[r2SCAN] amorphous In-Ga-Zn oxide (In:Ga:Zn = 1:1:2), Zn atom (bonded to 4 O; 3.29 Å from the defect) at an O vacancy (charge 0; the missing O was bonded to 2 In and 2 Zn; nearest metals Zn at 1.7 Å, In at 2.2 Å, In at 2.6 Å, Zn at 3.0 Å and Ga at 3.1 Å) (remark: not checked against measurements; a learned potential made the glass; with the core hole its sign may differ): initial-state Zn 1s binding energy relative to the average for zinc in the defect-free film = 0.17 eV, initial-state Zn 1s core-level shift (CLS) from the same atom's binding energy in the pristine structure = -0.06 eV
[r2SCAN] gallium zinc oxide (amorphous, 1 Ga per 5 Zn), Zn atom (bonded to 3 O; to 4 O without the defect; 1.89 Å from the defect) at an O vacancy (charge +2; the missing O was bonded to 4 Zn; nearest metals Zn at 1.9 Å, Zn at 2.4 Å, Zn at 2.7 Å, Zn at 2.8 Å and Ga at 3.1 Å) (remark: not checked against measurements; a learned potential made the glass; includes a lasting rearrangement of the glass; without the cell's charged background, about 0.2 eV higher per unit of positive charge; with the core hole its sign may differ): initial-state Zn 1s binding energy relative to the average for zinc in the defect-free film = 1.39 eV, initial-state Zn 1s core-level shift (CLS) from the same atom's binding energy in the pristine structure = 0.79 eV
[r2SCAN] InGaZnO4 quenched into the amorphous state at 3 K ps⁻¹, Zn atom (bonded to 4 O and 1 H; to 5 O without the defect; 1.92 Å from the defect) at interstitial H (charge -1; as H on metal; nearest metals In at 1.9 Å, Zn at 1.9 Å, Zn at 2.5 Å, In at 3.2 Å and In at 3.3 Å) (remark: not checked against measurements; a learned potential made the glass; usually not the lowest form at this charge; includes a lasting rearrangement of the glass; without the cell's charged background, about 0.2 eV higher per unit of positive charge; with the core hole its sign may differ): initial-state Zn 1s binding energy relative to the average for zinc in the defect-free film = 0.18 eV, initial-state Zn 1s core-level shift (CLS) from the same atom's binding energy in the pristine structure = 0.40 eV
[r2SCAN] amorphous In-Ga-Zn oxide (In:Ga:Zn = 2:1:2), Zn atom (bonded to 4 O; to 5 O without the defect; 2.02 Å from the defect) at an O vacancy (charge +2; the missing O was bonded to 1 Ga and 3 Zn; nearest metals Ga at 1.8 Å, Zn at 2.0 Å, Zn at 2.2 Å, Zn at 2.7 Å and In at 3.6 Å) (remark: not checked against measurements; a learned potential made the glass; without the cell's charged background, about 0.2 eV higher per unit of positive charge; with the core hole its sign may differ): initial-state Zn 1s binding energy relative to the average for zinc in the defect-free film = -0.22 eV, initial-state Zn 1s core-level shift (CLS) from the same atom's binding energy in the pristine structure = 0.14 eV
[r2SCAN] indium zinc oxide (amorphous, 1 In per 3 Zn), Zn atom (neighbours O at 1.99, 1.99 and 1.99 Å; H at 1.62 Å; nearest metal Zn at 2.91 Å; 1.62 Å from the defect) at interstitial H (charge -1; as H on metal; nearest metals Zn at 1.6 Å, Zn at 1.8 Å, In at 2.2 Å, Zn at 2.6 Å and Zn at 3.4 Å) (remark: not checked against measurements; a learned potential made the glass; usually not the lowest form at this charge; includes a lasting rearrangement of the glass; without the cell's charged background, about 0.2 eV higher per unit of positive charge; with the core hole its sign may differ): initial-state Zn 1s binding energy relative to the average for zinc in the defect-free film = 0.53 eV, initial-state Zn 1s core-level shift (CLS) from the same atom's binding energy in the pristine structure = 0.28 eV
[r2SCAN] amorphous phase of In-Ga-Zn-O with 1:3:6 cation stoichiometry, Zn atom (bonded to 5 O; 2.65 Å from the defect) at an O vacancy holding one H (charge +1; as H on metal; the missing O was bonded to 1 Ga and 2 Zn; nearest metals Ga at 1.8 Å, Zn at 1.9 Å, Zn at 2.3 Å, Zn at 2.6 Å and Ga at 3.3 Å) (remark: not checked against measurements; a learned potential made the glass; without the cell's charged background, about 0.2 eV higher per unit of positive charge; with the core hole its sign may differ): initial-state Zn 1s binding energy relative to the average for zinc in the defect-free film = -0.16 eV, initial-state Zn 1s core-level shift (CLS) from the same atom's binding energy in the pristine structure = 0.28 eV
[r2SCAN] indium zinc oxide (amorphous, 1 In per 5 Zn), Zn atom (bonded to 4 O; 2.61 Å from the defect) at interstitial H (charge -1; as H on metal; nearest metals Zn at 1.7 Å, Zn at 1.9 Å, Zn at 2.3 Å, Zn at 2.6 Å and Zn at 3.1 Å) (remark: not checked against measurements; a learned potential made the glass; usually not the lowest form at this charge; without the cell's charged background, about 0.2 eV higher per unit of positive charge; with the core hole its sign may differ): initial-state Zn 1s binding energy relative to the average for zinc in the defect-free film = 0.37 eV, initial-state Zn 1s core-level shift (CLS) from the same atom's binding energy in the pristine structure = 0.08 eV
[r2SCAN] amorphous phase of In-Ga-Zn-O with 4:1:1 cation stoichiometry, Zn atom (bonded to 4 O; 3.37 Å from the defect) at interstitial H (charge -1; as H on metal; nearest metals In at 1.9 Å, In at 2.2 Å, In at 2.5 Å, In at 2.6 Å and Zn at 3.2 Å) (remark: not checked against measurements; a learned potential made the glass; usually not the lowest form at this charge; includes a lasting rearrangement of the glass; without the cell's charged background, about 0.2 eV higher per unit of positive charge; with the core hole its sign may differ): initial-state Zn 1s binding energy relative to the average for zinc in the defect-free film = -0.29 eV, initial-state Zn 1s core-level shift (CLS) from the same atom's binding energy in the pristine structure = 0.10 eV
[r2SCAN] indium zinc oxide (amorphous, 1 In per 2 Zn), Zn atom (bonded to 5 O; 3.71 Å from the defect) at an O vacancy holding two H (charge +2; as one H on metal and a hydroxyl; the missing O was bonded to 2 In and 2 Zn; nearest metals Zn at 1.9 Å, In at 2.0 Å, In at 2.3 Å, Zn at 3.0 Å and Zn at 3.5 Å) (remark: not checked against measurements; a learned potential made the glass; without the cell's charged background, about 0.2 eV higher per unit of positive charge; with the core hole its sign may differ): initial-state Zn 1s binding energy relative to the average for zinc in the defect-free film = 0.02 eV, initial-state Zn 1s core-level shift (CLS) from the same atom's binding energy in the pristine structure = 0.13 eV
[r2SCAN] gallium zinc oxide (amorphous, 1 Ga per 1 Zn), Zn atom (bonded to 4 O; 3.76 Å from the defect) at an O vacancy (charge 0; the missing O was bonded to 2 Ga and 2 Zn; nearest metals Ga at 1.4 Å, Ga at 1.6 Å, Zn at 2.3 Å, Zn at 2.8 Å and Zn at 2.9 Å) (remark: not checked against measurements; a learned potential made the glass; with the core hole its sign may differ): initial-state Zn 1s binding energy relative to the average for zinc in the defect-free film = -0.18 eV, initial-state Zn 1s core-level shift (CLS) from the same atom's binding energy in the pristine structure = 0.15 eV
[r2SCAN] amorphous phase of In-Ga-Zn-O with 1:1:4 cation stoichiometry, Zn atom (with a share of the trapped electrons; neighbours O at 2.03, 2.03 and 2.04 Å; nearest metal Zn at 2.67 Å; 1.66 Å from the defect) at an O vacancy holding one H (charge -1; as H on metal; the missing O was bonded to 1 Ga and 2 Zn; nearest metals Zn at 1.6 Å, Zn at 1.7 Å, Zn at 2.1 Å, Zn at 2.2 Å and Zn at 3.3 Å) (remark: not checked against measurements; a learned potential made the glass; it may ionize in a larger cell; metals trap two of the electrons, and in HSE06 such forms are almost never as stable as charge +1; includes a lasting rearrangement of the glass; without the cell's charged background, about 0.2 eV higher per unit of positive charge; with the core hole its sign may differ): initial-state Zn 1s binding energy relative to the average for zinc in the defect-free film = 0.66 eV, initial-state Zn 1s core-level shift (CLS) from the same atom's binding energy in the pristine structure = 0.71 eV
[r2SCAN] amorphous phase of In-Ga-Zn-O with 3:1:2 cation stoichiometry, Zn atom (bonded to 4 O; 3.44 Å from the defect) at an O vacancy holding two H (charge 0; as two H on metals; the missing O was bonded to 1 In, 1 Ga and 2 Zn; nearest metals Zn at 1.9 Å, Ga at 1.9 Å, Zn at 2.2 Å, In at 2.8 Å and Ga at 3.4 Å) (remark: not checked against measurements; a learned potential made the glass; with the core hole its sign may differ): initial-state Zn 1s binding energy relative to the average for zinc in the defect-free film = -0.17 eV, initial-state Zn 1s core-level shift (CLS) from the same atom's binding energy in the pristine structure = -0.22 eV
[r2SCAN] indium zinc oxide (amorphous, 5 In per 1 Zn), Zn atom (bonded to 4 O; 3.19 Å from the defect) at an O vacancy holding two H (charge +2; as one H on metal and a hydroxyl; the missing O was bonded to 4 In and 1 Zn; nearest metals Zn at 2.0 Å, In at 2.3 Å, In at 2.6 Å, In at 2.7 Å and In at 2.8 Å) (remark: not checked against measurements; a learned potential made the glass; without the cell's charged background, about 0.2 eV higher per unit of positive charge; with the core hole its sign may differ): initial-state Zn 1s binding energy relative to the average for zinc in the defect-free film = 0.25 eV, initial-state Zn 1s core-level shift (CLS) from the same atom's binding energy in the pristine structure = 0.07 eV
[r2SCAN] amorphous phase of In-Ga-Zn-O with 4:2:3 cation stoichiometry, Zn atom (bonded to 4 O; 2.35 Å from the defect) at interstitial H (charge -1; as a hydroxyl; nearest metals Zn at 2.3 Å, Zn at 2.5 Å, Zn at 2.7 Å, In at 2.7 Å and In at 2.8 Å) (remark: not checked against measurements; a learned potential made the glass; it may ionize in a larger cell; metals trap two of the electrons, and in HSE06 such forms are almost never as stable as charge +1; without the cell's charged background, about 0.2 eV higher per unit of positive charge; with the core hole its sign may differ): initial-state Zn 1s binding energy relative to the average for zinc in the defect-free film = 0.38 eV, initial-state Zn 1s core-level shift (CLS) from the same atom's binding energy in the pristine structure = 0.27 eV
[r2SCAN] gallium zinc oxide (amorphous, 1 Ga per 2 Zn), Zn atom (bonded to 3 O; to 4 O without the defect; 2.36 Å from the defect) at an O vacancy (charge +2; the missing O was bonded to 1 Ga and 3 Zn; nearest metals Ga at 2.1 Å, Zn at 2.2 Å, Zn at 2.4 Å, Zn at 3.1 Å and Zn at 3.1 Å) (remark: not checked against measurements; a learned potential made the glass; without the cell's charged background, about 0.2 eV higher per unit of positive charge; with the core hole its sign may differ): initial-state Zn 1s binding energy relative to the average for zinc in the defect-free film = 0.79 eV, initial-state Zn 1s core-level shift (CLS) from the same atom's binding energy in the pristine structure = 0.83 eV
[r2SCAN] amorphous In-Ga-Zn oxide (In:Ga:Zn = 5:1:6), Zn atom (bonded to 4 O; 3.16 Å from the defect) at interstitial H (charge -1; as H on metal; nearest metals Zn at 1.7 Å, Zn at 1.8 Å, Zn at 2.7 Å, Zn at 3.1 Å and Zn at 3.2 Å) (remark: not checked against measurements; a learned potential made the glass; usually not the lowest form at this charge; without the cell's charged background, about 0.2 eV higher per unit of positive charge; with the core hole its sign may differ): initial-state Zn 1s binding energy relative to the average for zinc in the defect-free film = 0.00 eV, initial-state Zn 1s core-level shift (CLS) from the same atom's binding energy in the pristine structure = 0.03 eV